DFT results

* formation of HfN* and Br* from adsorbed HfNBr on (100)-oriented HfN with Hf/N surface termination: rev-vdW-DF2 (remark: the program warned about an electronic state) Hf-Br distance in the transition state (breaking bond) 4.14 Å, magnitude of the transition state's imaginary frequency (rigid slab) 16 cm-1, net Bader charge on the adsorbate in the transition state -1.06 e, zero-point correction to the forward barrier -0.01 eV